Simulation summary

## monoclinic In2Sn3S7 (space group P2_1/m)
r2SCAN with spin–orbit coupling results
remark: The undoped crystal's own electrons and holes change the coefficient by 10 μV/K or more up to 10¹⁸ per cm³ at 600 K and up to 10¹⁹ at 900 K, and the second set's often at heavier doping and lower temperature too. Those values hang on the gap, and on giving electrons and holes the same relaxation time. r2SCAN usually makes a gap too narrow. HSE06 gives these bands a gap of 1.02 eV
intrinsic electrical conductivity in the most conductive direction divided by the relaxation time at 600 K: 0.014 ×10¹⁸ per Ω m s
intrinsic electrical conductivity in the most conductive direction divided by the relaxation time at 900 K: 0.22 ×10¹⁸ per Ω m s
intrinsic conductivity per relaxation time σ/τ at 600 K along the second most conductive axis: 0.0085 ×10¹⁸ per Ω m s
intrinsic conductivity per relaxation time σ/τ at 900 K along the second most conductive axis: 0.10 ×10¹⁸ per Ω m s
undoped electrical conductivity over relaxation time along the third principal axis at 600 K: 0.0061 ×10¹⁸ per Ω m s
undoped electrical conductivity over relaxation time along the third principal axis at 900 K: 0.075 ×10¹⁸ per Ω m s

## monoclinic K3BaCu7S6 (space group C2/m)
r2SCAN with spin–orbit coupling results
remark: The undoped crystal's own electrons and holes change the coefficient by 10 μV/K or more up to 10¹⁸ per cm³ at 300 K, up to 10¹⁹ at 600 K and up to 10²⁰ at 900 K, and the second set's often at heavier doping and lower temperature too. Those values, of which some even have their sign reversed, hang on the gap, and on giving electrons and holes the same relaxation time. r2SCAN usually makes a gap too narrow. HSE06 gives these bands a gap of 1.12 eV
undoped electrical conductivity over relaxation time along the third principal axis at room temperature: 0.00061 ×10¹⁸ per Ω m s
undoped electrical conductivity over relaxation time along the third principal axis at 600 K: 0.029 ×10¹⁸ per Ω m s
undoped electrical conductivity over relaxation time along the third principal axis at 900 K: 0.13 ×10¹⁸ per Ω m s

## MoP4 (space group C2/c)
r2SCAN with spin–orbit coupling results
remark: The undoped crystal's own electrons and holes change the coefficient by 10 μV/K or more up to 10²⁰ per cm³ at 300 K, up to 10²⁰ at 600 K and up to 10²⁰ at 900 K, and the second set's often at heavier doping and lower temperature too. Those values, of which some even have their sign reversed, hang on the overlap, and on giving electrons and holes the same relaxation time. r2SCAN can close a real gap. HSE06 gives these bands a gap of 0.03 eV
σ/τ at zero doping and T = 300 K: 18 ×10¹⁸ per Ω m s
σ/τ at zero doping and T = 600 K: 22 ×10¹⁸ per Ω m s
σ/τ at zero doping and T = 900 K: 26 ×10¹⁸ per Ω m s

## orthorhombic BaZnZr2N4 (space group Cmcm)
HSE06 with spin–orbit coupling results
undoped electrical conductivity over relaxation time along the a axis at 900 K: 0.0016 ×10¹⁸ per Ω m s
intrinsic σ/τ along b at 900 K: 0.00058 ×10¹⁸ per Ω m s
intrinsic c-axis conductivity normalised by the relaxation time τ at 900 K: 0.00052 ×10¹⁸ per Ω m s

## orthorhombic CaTiS3 (space group Pnma)
r2SCAN with spin–orbit coupling results
remark: The undoped crystal's own electrons and holes change the coefficient by 10 μV/K or more up to 10¹⁸ per cm³ at 600 K and up to 10¹⁹ at 900 K, and the second set's often at heavier doping and lower temperature too. Those values, of which some even have their sign reversed, hang on the gap, and on giving electrons and holes the same relaxation time. r2SCAN usually makes a gap too narrow. HSE06 gives these bands a gap of 1.00 eV
undoped electrical conductivity over relaxation time along the a axis at room temperature: 6.9e-05 ×10¹⁸ per Ω m s
undoped electrical conductivity over relaxation time along the a axis at 600 K: 0.040 ×10¹⁸ per Ω m s
undoped electrical conductivity over relaxation time along the a axis at 900 K: 0.46 ×10¹⁸ per Ω m s
intrinsic σ/τ along b at room temperature: 0.00012 ×10¹⁸ per Ω m s
intrinsic σ/τ along b at 600 K: 0.057 ×10¹⁸ per Ω m s
intrinsic σ/τ along b at 900 K: 0.56 ×10¹⁸ per Ω m s

## trigonal In2SeS2 (space group P-3m1)
HSE06 with spin–orbit coupling results
undoped electrical conductivity over relaxation time along the a axis at 600 K: 0.0011 ×10¹⁸ per Ω m s
undoped electrical conductivity over relaxation time along the a axis at 900 K: 0.056 ×10¹⁸ per Ω m s
intrinsic c-axis conductivity normalised by the relaxation time τ at 600 K: 0.00083 ×10¹⁸ per Ω m s
intrinsic c-axis conductivity normalised by the relaxation time τ at 900 K: 0.038 ×10¹⁸ per Ω m s

## orthorhombic ScNiSi3 (space group Cmmm)
r2SCAN with spin–orbit coupling results
remark: The undoped crystal's own electrons and holes change the coefficient by 10 μV/K or more up to 10²¹ per cm³ at 300 K, up to 10²¹ at 600 K and up to 10²¹ at 900 K, and the second set's often at heavier doping and lower temperature too. Those values hang on the overlap, and on giving electrons and holes the same relaxation time
intrinsic c-axis conductivity normalised by the relaxation time τ at room temperature: 440 ×10¹⁸ per Ω m s
intrinsic c-axis conductivity normalised by the relaxation time τ at 600 K: 430 ×10¹⁸ per Ω m s
intrinsic c-axis conductivity normalised by the relaxation time τ at 900 K: 430 ×10¹⁸ per Ω m s

## monoclinic CuInSeS (space group Cc)
r2SCAN with spin–orbit coupling results
remark: The undoped crystal's own electrons and holes change the coefficient by 10 μV/K or more up to 10¹⁸ per cm³ at 300 K, up to 10¹⁹ at 600 K and up to 10²⁰ at 900 K, and the second set's often at heavier doping and lower temperature too. Those values, of which some even have their sign reversed, hang on the gap, and on giving electrons and holes the same relaxation time. r2SCAN usually makes a gap too narrow. HSE06 gives these bands a gap of 1.00 eV
intrinsic electrical conductivity in the most conductive direction divided by the relaxation time at room temperature: 0.017 ×10¹⁸ per Ω m s
intrinsic electrical conductivity in the most conductive direction divided by the relaxation time at 600 K: 0.44 ×10¹⁸ per Ω m s
intrinsic electrical conductivity in the most conductive direction divided by the relaxation time at 900 K: 1.5 ×10¹⁸ per Ω m s
intrinsic conductivity per relaxation time σ/τ at room temperature along the second most conductive axis: 0.016 ×10¹⁸ per Ω m s
intrinsic conductivity per relaxation time σ/τ at 600 K along the second most conductive axis: 0.42 ×10¹⁸ per Ω m s
intrinsic conductivity per relaxation time σ/τ at 900 K along the second most conductive axis: 1.5 ×10¹⁸ per Ω m s

## Cu2MgSnTe4 (space group I-42m)
r2SCAN with spin–orbit coupling results
remark: The undoped crystal's own electrons and holes change the coefficient by 10 μV/K or more up to 10¹⁹ per cm³ at 600 K and up to 10²⁰ at 900 K, and the second set's often at heavier doping and lower temperature too. Those values, of which some even have their sign reversed, hang on the gap, and on giving electrons and holes the same relaxation time. r2SCAN usually makes a gap too narrow. HSE06 gives these bands a gap of 0.75 eV
σ/τ at zero doping and T = 300 K: 0.0099 ×10¹⁸ per Ω m s
σ/τ at zero doping and T = 600 K: 0.35 ×10¹⁸ per Ω m s
σ/τ at zero doping and T = 900 K: 1.5 ×10¹⁸ per Ω m s

## CaZn3O4 (space group Amm2)
r2SCAN with spin–orbit coupling results
undoped electrical conductivity over relaxation time along the a axis at 900 K: 0.00036 ×10¹⁸ per Ω m s
intrinsic σ/τ along b at 900 K: 0.00033 ×10¹⁸ per Ω m s
intrinsic c-axis conductivity normalised by the relaxation time τ at 900 K: 0.00033 ×10¹⁸ per Ω m s